Simulation summary

| Formula | Symmetry | Case | Theory | Band gap in PBEsol [eV] |
|---|---|---|---|---|
| K2HgSnS4 | I-42m, no. 121 | compare: mixture | PBEsol | 1.90 |